1. In4Ga2As3Sb3 (space group Pm), neutral As vacancy (site 3 of 3), 24-atom cell, from the pure elements: LDA (remark: doubtful: it includes the strain energy of another functional's geometry) formation enthalpy 2.45 eV
2. hexagonal Ga3FeLa3Ge2 (space group P-62m, hexagonal): PET-OMat-S (machine-learned potential) c44 63.26 GPa, Hill-averaged Poisson ratio 0.254, longitudinal sound velocity v_l (polycrystalline) 4.090 km s⁻¹, shear sound speed (polycrystalline) 2.348 km s⁻¹, θ_D^el 276.4 K
3. cubic AgIrSc2 (space group Fm-3m, cubic): PBEsol density of states within about 0.4 eV of the Fermi energy 0.623 states/eV per atom
4. orthorhombic SnAg2Te3 (space group Fdd2, orthorhombic), (010) face, 13.5 Å thin film: PBEsol E_surf 0.31 J m⁻²
5. monoclinic Zn5Cu6Ge (space group P2/m, monoclinic), neutral N interstitial (N_i), 24 atoms/cell: r2SCAN max. displacement of host atoms 0.212 Å
6. monoclinic Hf2LaKO6 (space group C2/m, monoclinic): r2SCAN density 5.601 g/cm3, average nearest-neighbor distance 2.090 Å, a 11.81 Å, b 5.687 Å, cell length c 6.032 Å, interaxial angle β in the conventional cell 112.6 °
7. Ge2Sb4S3Te5 (space group Cm), Cu substituting for Ge (site 2 of 2), 1 in 6: r2SCAN (remark: doubtful: it includes the strain energy of another functional's geometry) ΔE_sub 0.46 eV
8. La5Cu2Bi (space group I4/mcm), Ca substituting for La (12-fold site), 1 in 20: PET-OMAD-S (machine-learned potential) (remark: doubtful: the cells may differ in a second way, such as a distortion that only some of them made, so their differences needn't come from the stated change) ΔE_sub -0.01 eV
9. rhombohedral CoO8Cl2 (space group R-3, rhombohedral): LDA magnetic moment per atom 0.27 μB/atom
10. tetragonal ZrSc6Se8 (space group I4/mmm, tetragonal): HSE06 density of states within about 0.4 eV of the Fermi energy 0.468 states/eV per atom
11. orthorhombic Fe4Sr4O11 (space group Cmmm, orthorhombic), Cl on the O site (Cl_O) (site 2 of 3), on 1 of 22 sublattice sites: r2SCAN (remark: not the ground state) density of states within about 0.4 eV of the Fermi energy 0.218 states/eV per atom, DOS spin polarization near E_F -57.47 %, M_tot per cell 35.18 Bohr magnetons, largest local magnetic moment (spin contribution) 3.825 Bohr magnetons
12. hexagonal NiCrP (space group P-62m, hexagonal): HSE06 density of states within about 0.4 eV of the Fermi energy 0.172 states/eV per atom, DOS spin polarization near E_F 24.99 %, largest local magnetic moment (spin contribution) 3.305 Bohr magnetons